r2SCAN meta-GGA predicts that an O atom (bonded to 2 In and 1 Ga; 3.27 Å from the defect) at an O vacancy (charge 0; the missing O was bonded to 1 In and 2 Ga; nearest metals Ga at 1.2 Å, In at 2.2 Å, Ga at 2.6 Å, Ga at 2.8 Å and Ga at 3.5 Å) in amorphous In-Ga mixed oxide with a molar In-to-Ga ratio of 1:2 (remark: not checked against measurements; a learned potential made the glass; with the core hole its sign may differ) has an initial-state O 1s binding-energy shift (relative to its element's mean in the defect-free film) of -0.36 eV and an initial-state O 1s binding-energy shift (relative to the same atom without the defect) of 0.12 eV. r2SCAN meta-GGA gives an O atom (bonded to 1 In, 1 Ga and 2 Zn; 3.34 Å from the defect) at an O vacancy with two H 3.6 and 3.9 Å away (charge +2; as one H on metal and a hydroxyl; the missing O was bonded to 1 In and 3 Zn; the metals nearest to the vacant site are Zn at 1.7 Å, Zn at 2.2 Å, Zn at 2.2 Å, In at 2.5 Å and Zn at 3.0 Å) in non-crystalline In–Ga–Zn oxide with [In]:[Ga]:[Zn] = 2:1:3 (remark: not checked against measurements; a learned potential made the glass; without the cell's charged background, about 0.2 eV higher per unit of positive charge; with the core hole its sign may differ) an initial-state O 1s binding-energy shift (relative to its element's mean in the defect-free film) of 0.25 eV and an initial-state O 1s binding-energy shift (relative to the same atom without the defect) of 0.04 eV. r2SCAN meta-GGA gives an O atom (bonded to 2 Ga and 1 Zn; 3.50 Å from the defect) at interstitial H (charge -1; as H on metal; nearest metals Ga at 1.6 Å, Zn at 2.4 Å, Ga at 2.8 Å, Zn at 2.9 Å and Ga at 3.0 Å) in non-crystalline In–Ga–Zn oxide with [In]:[Ga]:[Zn] = 1:4:1 (remark: not checked against measurements; a learned potential made the glass; usually not the lowest form at this charge; without the cell's charged background, about 0.2 eV higher per unit of positive charge; with the core hole its sign may differ) an initial-state O 1s binding-energy shift (relative to its element's mean in the defect-free film) of -0.36 eV and an initial-state O 1s binding-energy shift (relative to the same atom without the defect) of 0.02 eV. r2SCAN meta-GGA gives an O atom (bonded to 1 In and 2 Ga; 3.41 Å from the defect) at two interstitial H from a split H2 (charge 0; as one H on metal and a hydroxyl; the metals nearest to either H are In at 1.9 Å, In at 2.4 Å, Ga at 2.4 Å, In at 2.5 Å and In at 2.9 Å) in amorphous In-Ga mixed oxide with a molar In-to-Ga ratio of 3:1 (remark: not checked against measurements; a learned potential made the glass; with the core hole its sign may differ) an initial-state O 1s binding-energy shift (relative to its element's mean in the defect-free film) of 0.31 eV and an initial-state O 1s binding-energy shift (relative to the same atom without the defect) of -0.02 eV. r2SCAN meta-GGA predicts that an O atom (of a hydroxyl; neighbours Zn at 1.98 Å (which has 4 O), Zn at 2.05 Å (4 O), Zn at 2.08 Å (4 O); H at 0.997 Å; 1.0 Å from the defect) at interstitial H (charge +1; as a hydroxyl; nearest metals Zn at 2.4 Å, Zn at 2.4 Å, Zn at 2.5 Å, Ga at 2.6 Å and Zn at 2.6 Å) in non-crystalline In–Ga–Zn oxide with [In]:[Ga]:[Zn] = 1:3:6 (remark: not checked against measurements; a learned potential made the glass; without the cell's charged background, about 0.2 eV higher per unit of positive charge; with the core hole its sign may differ) has an initial-state O 1s binding-energy shift (relative to its element's mean in the defect-free film) of 0.68 eV and an initial-state O 1s binding-energy shift (relative to the same atom without the defect) of 0.55 eV. r2SCAN meta-GGA gives an O atom (bonded to 1 Ga and 2 Zn; 3.96 Å from the defect) at interstitial H (charge -1; as H on metal; nearest metals Zn at 1.7 Å, Zn at 1.7 Å, Zn at 2.6 Å, Ga at 2.7 Å and Zn at 2.7 Å) in amorphous Ga-Zn mixed oxide with a molar Ga-to-Zn ratio of 1:2 (remark: not checked against measurements; a learned potential made the glass; usually not the lowest form at this charge; without the cell's charged background, about 0.2 eV higher per unit of positive charge; with the core hole its sign may differ) an initial-state O 1s binding-energy shift (relative to its element's mean in the defect-free film) of -0.48 eV and an initial-state O 1s binding-energy shift (relative to the same atom without the defect) of -0.45 eV. r2SCAN meta-GGA predicts that an O atom (bonded to 3 In and 1 Ga; 2.60 Å from the defect) at an O vacancy holding two H (charge +2; as one H on metal and a hydroxyl; the missing O was bonded to 2 In and 2 Ga; nearest metals Ga at 1.9 Å, In at 2.2 Å, In at 2.3 Å, Ga at 3.3 Å and Ga at 3.5 Å) in amorphous In-Ga mixed oxide with a molar In-to-Ga ratio of 2:1 (remark: not checked against measurements; a learned potential made the glass; without the cell's charged background, about 0.2 eV higher per unit of positive charge; with the core hole its sign may differ) has an initial-state O 1s binding-energy shift (relative to its element's mean in the defect-free film) of 0.80 eV and an initial-state O 1s binding-energy shift (relative to the same atom without the defect) of 0.69 eV. r2SCAN meta-GGA gives an O atom (bonded to 1 In and 2 Ga; 2.57 Å from the defect) at interstitial H (charge -1; as a hydroxyl; nearest metals Ga at 2.3 Å, Ga at 2.5 Å, In at 2.5 Å, In at 3.2 Å and In at 3.2 Å) in amorphous In-Ga mixed oxide with a molar In-to-Ga ratio of 1:1 (remark: not checked against measurements; a learned potential made the glass; metals trap two of the electrons, and in HSE06 such forms are almost never as stable as charge +1; includes a lasting rearrangement of the glass; without the cell's charged background, about 0.2 eV higher per unit of positive charge; with the core hole its sign may differ) an initial-state O 1s binding-energy shift (relative to its element's mean in the defect-free film) of -0.18 eV and an initial-state O 1s binding-energy shift (relative to the same atom without the defect) of 0.07 eV. r2SCAN meta-GGA predicts that an O atom (bonded to 2 In and 2 Zn; to 3 In and 1 Zn without the defect; 2.58 Å from the defect) at an O vacancy holding two H (charge 0; as two H on metals; the missing O was bonded to 4 In; nearest metals In at 2.1 Å, In at 2.2 Å, In at 2.5 Å, In at 2.5 Å and Ga at 3.6 Å) in non-crystalline In–Ga–Zn oxide with [In]:[Ga]:[Zn] = 3:1:2 (remark: not checked against measurements; a learned potential made the glass; with the core hole its sign may differ) has an initial-state O 1s binding-energy shift (relative to its element's mean in the defect-free film) of 0.03 eV and an initial-state O 1s binding-energy shift (relative to the same atom without the defect) of 0.13 eV. r2SCAN meta-GGA gives an O atom (bonded to 3 In and 1 Zn; 3.58 Å from the defect) at an O vacancy with one H 4.0 Å away (charge -1; as H on metal; the missing O was bonded to 2 In and 2 Zn; the metals nearest to the vacant site are Ga at 1.6 Å, In at 1.6 Å, Zn at 2.1 Å, Ga at 3.2 Å and Zn at 3.4 Å) in non-crystalline In–Ga–Zn oxide with [In]:[Ga]:[Zn] = 3:1:1 (remark: not checked against measurements; a learned potential made the glass; it may ionize in a larger cell; metals trap two of the electrons, and in HSE06 such forms are almost never as stable as charge +1; without the cell's charged background, about 0.2 eV higher per unit of positive charge; with the core hole its sign may differ) an initial-state O 1s binding-energy shift (relative to its element's mean in the defect-free film) of -0.03 eV and an initial-state O 1s binding-energy shift (relative to the same atom without the defect) of 0.07 eV. r2SCAN meta-GGA gives an O atom (bonded to 1 In and 2 Zn; 2.93 Å from the defect) at interstitial H (charge -1; as H on metal; nearest metals Zn at 1.7 Å, Zn at 1.7 Å, Zn at 2.1 Å, Zn at 2.6 Å and In at 3.1 Å) in amorphous In-Zn oxide (In:Zn = 1:5) (remark: not checked against measurements; a learned potential made the glass; usually not the lowest form at this charge; without the cell's charged background, about 0.2 eV higher per unit of positive charge; with the core hole its sign may differ) an initial-state O 1s binding-energy shift (relative to its element's mean in the defect-free film) of -0.43 eV and an initial-state O 1s binding-energy shift (relative to the same atom without the defect) of 0.01 eV. r2SCAN meta-GGA predicts that an O atom (bonded to 1 In and 2 Ga; 2.60 Å from the defect) at an O vacancy with one H 2.3 Å away (charge -1; as H on metal; the missing O was bonded to 2 In and 1 Ga; the metals nearest to the vacant site are Ga at 1.4 Å, In at 1.8 Å, In at 2.2 Å, Ga at 3.3 Å and Zn at 3.5 Å) in amorphous InGaZnO4 generated with a cooling rate of 3 K/ps (remark: not checked against measurements; a learned potential made the glass; metals trap two of the electrons, and in HSE06 such forms are almost never as stable as charge +1; without the cell's charged background, about 0.2 eV higher per unit of positive charge; with the core hole its sign may differ) has an initial-state O 1s binding-energy shift (relative to its element's mean in the defect-free film) of -0.38 eV and an initial-state O 1s binding-energy shift (relative to the same atom without the defect) of 0.06 eV.